Q: What does transition-state theory on optB88-vdW//r²SCAN+rVV10 give for tricarbonyl(trimethylenemethane)ruthenium adsorbed on a full inhibitor layer of 3-hexyne (bound by hexyne + H* → C6H11*; 2.7 per nm²) on amorphous TiO2 with 4.1×10¹⁴ OH/cm² (1.46 nm² cell) (remark: not checked against measurements; one patch of a glass that a learned potential made; with estimated vibrations)?
A: The common logarithm of k_des in s⁻¹ for the molecularly adsorbed species leaving intact at 150 °C is 11.1 and the common logarithm of k_des in s⁻¹ for the molecularly adsorbed species leaving intact at 250 °C is 12.3.

Task: estimate the ωB97M-V/SMD//B3LYP-D4 result for the aqueous oxidation of the Ge-Si bond of Ge(SiH3)(OH)2-SiH3 (a cluster model of SiGe) by HOCl (3 further explicit waters, etchant at 1 mol/L, multistep oxidation) (remark: this method missed its lab check).
Answer: Gibbs free energy of the reactant complex relative to the separated reactants at 25 °C 14.6 kJ/mol, Gibbs energy change at 25 °C on going from the separated reactants to transition state 1 (Si-O formation accompanied by 2 H transfers) 63.0 kJ/mol, G(INT1) − G(separated reactants) at 25 °C with the bond intact 42.5 kJ/mol, Gibbs energy of the second intermediate relative to the separated reactants (with the bond whole, 25 °C) 28.2 kJ/mol, Gibbs energy of the third transition state relative to the separated reactants (Ge-O forms, Ge-Si breaks and O-Cl breaks, 25 °C) 65.6 kJ/mol and ΔG of the product complex vs. separated reactants (25 °C) -377.5 kJ/mol

Task: estimate the r²SCAN+rVV10 result for t-Hf0.75Zr0.25O2:La (P42/nmc) with 6.25% La on the cation sublattice and 1.56% charge-compensating V_O on the O sublattice (stress-free, one quasi-random Hf23Zr7La2O63 cell) (remark: the tetragonal cell is distorted, and is tetragonal only on average; the atoms moved further after the cell was relaxed, which leaves some stress).
Answer: volumetric mass density 9.245 g/cm³

Q: What does PBE0-D3(BJ)//ωB97X-D3(BJ) give for the gas-phase ion-pair formation e⁻ + CHFCl2 → CHFCl⁺ + Cl⁻ + e⁻ (remark: not checked against measurements)?
A: The 0 K thermochemical limit for the reaction is 8.33 eV.

Q: What does ωB97M-V/SMD//B3LYP-D4 with 12 explicit outer waters and a learned potential's vibrations give for the aqueous conversion of [GeCl2(OH)2(H2O)] (trigonal bipyramidal, singlet) to [GeCl2(OH)2] (tetrahedral, singlet) (balanced by liquid water) (remark: not checked against measurements; unsure by about 10 kJ/mol)?
A: The standard Gibbs energy change (ΔG°, 25 °C) is 5.0 kJ/mol.

Q: What does ωB97M-V//ωB97X-D3(BJ) give for the gas-phase dissociative ionization e⁻ + Mo(vinyl)F5 → Mo(vinyl)F4 + F⁺ + 2 e⁻ (remark: not checked against measurements)?
A: The 0 K thermochemical limit for the reaction is 20.42 eV.

Q: What does HSE06 on r²SCAN geometries give for an O atom (bonded to 3 In and 1 Zn; 2.92 Å from the defect) at an O vacancy (charge 0; the missing O was bonded to 2 In and 2 Zn; nearest metals Zn at 1.7 Å, In at 2.0 Å, Zn at 2.3 Å, In at 2.5 Å and In at 3.2 Å) in amorphous In-Ga-Zn-O (In:Ga:Zn = 3:1:2) (remark: such values missed their lab check; a learned potential made the glass; it may ionize in a larger cell)?
A: The ¹⁷O quadrupolar coupling constant C_Q is -2.26 MHz.

Q: What does scalar-relativistic r²SCAN give for a free pair of neutral fluorine and rhodium atoms (lowest electronic state found)?
A: The energy of the HOMO with the atoms 0.2 Å apart is -5.47 eV, the energy of the HOMO with the atoms 0.25 Å apart is -3.86 eV, the energy of the HOMO with the atoms 0.3 Å apart is -4.23 eV, the energy of the HOMO with the atoms 0.35 Å apart is -4.48 eV, the energy of the HOMO with the atoms 0.4 Å apart is -4.51 eV and the energy of the HOMO with the atoms 0.45 Å apart is -4.35 eV.